Relaxed structures from a DFT study of O on P's site next to Si on Ga's site in GaP (F-43m)

They can include metastable forms, forms that only their symmetry keeps from distorting, and reference structures, such as a clean host or a free molecule. Many lattices were held, and may come from another functional. Learned potentials proposed many of the starting structures, and made any amorphous part.

A supercell with the defect (107 Ga, 1 O, 107 P and 1 Si atoms, charge +1, net moment 1 μB), relaxed in HSE06:
216
Lattice="0 0 16.3558 0 16.3559 0 -16.3559 0 0" pbc="T T T"
Ga -0.002 0.001 0.001
Ga -13.629 2.724 -0.001
Ga -2.731 2.742 0.018
Ga -0.016 5.469 0.025
Ga -2.69 8.149 0.041
Ga -13.617 8.206 -0.001
Ga -5.441 10.898 0.006
Ga -8.169 13.63 0
Ga -2.717 13.614 0.009
Ga -5.444 16.35 0
Ga -16.332 10.837 0.067
P -12.253 4.088 1.349
P -14.998 1.368 1.362
P -9.539 1.355 1.361
P -4.087 1.364 1.368
P -6.823 4.084 1.361
P -1.375 4.129 1.412
P -9.537 6.814 1.358
P -4.114 6.827 1.37
P -14.993 6.855 1.406
P -12.246 9.545 1.358
P -6.826 9.546 1.357
P -4.054 12.227 1.377
P -14.992 12.266 1.368
P -9.541 12.273 1.362
P -12.274 14.993 1.363
P -6.798 14.98 1.366
P -1.362 14.992 1.365
P -1.262 9.373 1.532
Ga -13.635 0.003 2.726
Ga -2.724 0 2.728
Ga -10.9 2.72 2.725
Ga -5.472 2.711 2.718
Ga -0.002 2.727 2.728
Ga -13.592 5.445 2.722
Ga -8.186 5.446 2.724
Ga -2.839 5.429 2.728
Ga -10.889 8.179 2.725
Ga -5.489 8.18 2.726
Ga -13.617 10.904 2.697
Ga -8.182 10.91 2.725
Ga -10.913 13.627 2.724
Ga -5.431 13.611 2.729
Ga 0.001 13.633 2.728
Ga -8.177 16.34 2.725
Ga -2.692 10.863 2.756
Si -16.268 8.018 2.885
O -0.608 6.969 3.932
P -14.994 9.498 4.048
P -12.277 1.372 4.086
P -6.823 1.352 4.093
P -1.363 1.368 4.088
P -14.988 4.11 4.058
P -9.541 4.082 4.089
P -4.126 4.075 4.115
P -12.248 6.815 4.088
P -6.833 6.813 4.092
P -9.538 9.546 4.09
P -4.114 9.534 4.079
P -12.276 12.257 4.09
P -6.817 12.27 4.088
P -1.358 12.264 4.092
P -14.995 14.994 4.09
P -9.552 14.99 4.089
P -4.082 14.99 4.089
Ga -16.305 5.636 5.268
Ga -0.002 0.003 5.45
Ga -0.018 10.877 5.436
Ga -13.639 13.624 5.45
Ga -10.917 0 5.451
Ga -5.442 0.005 5.452
Ga -13.637 2.741 5.451
Ga -8.187 2.715 5.456
Ga -2.711 2.744 5.451
Ga -10.893 5.448 5.457
Ga -5.494 5.443 5.463
Ga -13.593 8.182 5.459
Ga -8.186 8.181 5.458
Ga -2.833 8.166 5.467
Ga -10.892 10.914 5.453
Ga -5.467 10.911 5.465
Ga -8.176 13.64 5.454
Ga -2.725 13.631 5.456
P -1.337 4.224 6.68
P -15.002 1.379 6.803
P -9.55 1.356 6.818
P -4.075 1.376 6.812
P -12.267 4.092 6.812
P -6.833 4.077 6.827
P -14.989 6.846 6.794
P -9.541 6.815 6.821
P -4.127 6.791 6.83
P -6.824 9.543 6.82
P -1.378 9.49 6.773
P -12.253 9.555 6.816
P -15.002 12.24 6.798
P -9.538 12.277 6.819
P -4.088 12.264 6.813
P -12.281 14.992 6.813
P -6.807 14.998 6.817
P -1.361 14.994 6.814
Ga -0.01 2.8 8.104
Ga -13.642 0.008 8.174
Ga -8.177 0 8.179
Ga -2.721 0.007 8.178
Ga -10.91 2.723 8.181
Ga -5.448 2.724 8.18
Ga -8.187 5.449 8.189
Ga -13.636 5.453 8.163
Ga -2.712 5.453 8.159
Ga -10.901 8.179 8.183
Ga -5.473 8.186 8.194
Ga -0.003 8.177 8.175
Ga -13.63 10.904 8.179
Ga -8.181 10.911 8.186
Ga -2.731 10.885 8.161
Ga -10.909 13.636 8.179
Ga -5.448 13.632 8.183
Ga -0.004 13.618 8.168
P -12.276 1.363 9.541
P -6.813 1.362 9.541
P -1.351 1.403 9.5
P -15.001 4.101 9.524
P -9.551 4.086 9.547
P -4.075 4.092 9.528
P -12.277 6.818 9.531
P -1.363 6.816 9.535
P -14.999 9.541 9.535
P -9.539 9.542 9.549
P -4.088 9.537 9.539
P -12.271 12.27 9.542
P -6.809 12.268 9.546
P -1.366 12.253 9.528
P -15.002 14.992 9.531
P -9.541 14.994 9.541
P -4.08 14.995 9.542
P -6.824 6.811 9.552
Ga -10.906 0.002 10.902
Ga -0.005 0.016 10.888
Ga -13.642 2.73 10.896
Ga -8.178 2.725 10.904
Ga -2.72 2.726 10.896
Ga -10.917 5.453 10.903
Ga -5.442 5.452 10.899
Ga -0.002 5.455 10.9
Ga -13.635 8.178 10.9
Ga -8.178 8.179 10.92
Ga -2.724 8.177 10.904
Ga -10.906 10.906 10.907
Ga -5.445 10.905 10.91
Ga -0.003 10.903 10.902
Ga -13.636 13.636 10.903
Ga -8.176 13.631 10.906
Ga -2.722 13.624 10.904
Ga -5.449 16.354 10.906
P -15.001 1.372 12.268
P -9.541 1.362 12.266
P -4.08 1.362 12.265
P -12.28 4.09 12.267
P -6.807 4.088 12.262
P -1.361 4.091 12.266
P -14.995 6.814 12.266
P -9.552 6.814 12.27
P -4.083 6.815 12.269
P -12.275 9.541 12.266
P -6.798 9.537 12.28
P -1.362 9.539 12.268
P -14.998 12.267 12.266
P -9.538 12.266 12.269
P -4.077 12.261 12.277
P -12.269 14.994 12.265
P -6.811 14.991 12.269
P -1.357 14.99 12.27
Ga -13.635 0.001 13.624
Ga -2.722 0 13.635
Ga -10.909 2.725 13.623
Ga -5.448 2.721 13.628
Ga -0.003 2.736 13.641
Ga -8.176 5.45 13.62
Ga -2.725 5.448 13.629
Ga -13.638 5.454 13.635
Ga -10.913 8.18 13.633
Ga -5.43 8.175 13.649
Ga 0.001 8.175 13.625
Ga -13.632 10.91 13.627
Ga -8.169 10.904 13.63
Ga -2.717 10.895 13.645
Ga -10.902 13.633 13.627
Ga -5.446 13.628 13.632
Ga -0.002 13.609 13.65
Ga -8.176 16.354 13.629
P -12.271 1.362 14.99
P -6.809 1.357 14.992
P -1.365 1.375 15.007
P -15 4.105 15.019
P -9.537 4.085 14.983
P -4.087 4.091 14.996
P -12.276 6.813 15.003
P -6.817 6.816 14.991
P -1.358 6.813 14.996
P -14.993 9.535 14.994
P -9.54 9.542 14.987
P -4.053 9.527 15.032
P -1.347 12.217 15.042
P -12.268 12.27 14.99
P -6.804 12.262 14.998
P -14.998 14.994 14.993
P -9.538 14.992 14.994
P -4.077 14.982 14.999
Ga -8.181 2.718 16.349
Ga -5.466 5.44 16.349
Ga -10.892 5.452 16.345
Ga -8.181 8.179 16.349
Ga -10.892 10.915 16.345
Ga -13.632 13.632 16.349
Ga -10.906 16.352 16.353
